Q: What does G0W0@r2SCAN, with spin-orbit coupling where it matters, averaged at 300 K, over all directions give for 1T-ZrSe2 (P-3m1)?
A: The mean electron mass by G0W0 is 0.57 mₑ.

Q: What does G0W0@r2SCAN, with spin-orbit coupling where it matters, averaged at 300 K, over all directions give for α-GeTe (R3m)?
A: The mean electron mass by G0W0 is 0.17 mₑ.

Task: estimate the G0W0@r2SCAN, with spin-orbit coupling where it matters, averaged at 300 K, over all directions result for trigonal NaSc2PS2 (No. 164).
Answer: mean electron mass by G0W0 0.48 mₑ

Task: estimate the G0W0@r2SCAN, with spin-orbit coupling where it matters, averaged at 300 K, over all directions result for TlBa2NbO6 (I4/m).
Answer: mean electron mass by G0W0 0.34 mₑ

Q: What does G0W0@r2SCAN, with spin-orbit coupling where it matters, averaged at 300 K, over all directions give for Cs$_{2}$PbCdBr$_{3}$Cl$_{3}$ (R3) (start: r²SCAN, carriers: both)?
A: The mean electron mass by G0W0 is 0.41 mₑ and the mean hole mass by G0W0 is 0.61 mₑ.

Task: estimate the G0W0@r2SCAN, with spin-orbit coupling where it matters, averaged at 300 K, over all directions result for CaV$_{2}$O$_{6}$ (Pmn2$_{1}$) (start: r²SCAN, carriers: electrons).
Answer: mean electron mass by G0W0 1.26 mₑ

Q: What does G0W0@r2SCAN, with spin-orbit coupling where it matters, averaged at 300 K, over all directions give for K$_{8}$Bi$_{3}$Ta$_{5}$O$_{24}$ (C2/m)?
A: The mean electron mass by G0W0 is 0.58 mₑ.

Q: What does G0W0@r2SCAN, with spin-orbit coupling where it matters, averaged at 300 K, over all directions give for PdZrS$_{2}$ (P3m1)?
A: The mean electron mass by G0W0 is 1.24 mₑ.

Task: estimate the G0W0@r2SCAN, with spin-orbit coupling where it matters, averaged at 300 K, over all directions result for NaNbSe$_{2}$ (P6$_{3}$/mmc).
Answer: mean electron mass by G0W0 0.63 mₑ

Task: estimate the G0W0@r2SCAN, with spin-orbit coupling where it matters, averaged at 300 K, over all directions result for Pd$_{2}$HfSe$_{2}$S$_{4}$ (P$\bar{3}$m1) (start: r²SCAN, carriers: electrons).
Answer: mean electron mass by G0W0 0.86 mₑ

Q: What does G0W0@r2SCAN, with spin-orbit coupling where it matters, averaged at 300 K, over all directions give for ZnPdO$_{3}$ (P$\bar{3}$1c)?
A: The mean electron mass by G0W0 is 1.09 mₑ.

Task: estimate the G0W0@r2SCAN, with spin-orbit coupling where it matters, averaged at 300 K, over all directions result for Mg3InAsSe3 (R3m) (start: r²SCAN, carriers: electrons).
Answer: mean electron mass by G0W0 0.13 mₑ